Computed values

RbLuHgSe3 (space group Cmcm) by r²SCAN+rVV10 => volume 28.5 Å³/atom
MgHg2Se3 (space group P3m1) by optB86b-vdW => volume 28.7 Å³/atom